DFT results

1. 1T-VSe2 (space group P-3m1), Pb substituting for V, 11.1% Pb: r²SCAN+D3(BJ) density of states within about 0.4 eV of the Fermi level 0.481 states/eV per atom, spin polarisation near the Fermi level 56.29 %, net spin moment of the cell 8.706 μB, largest spin moment on one atom 1.716 μB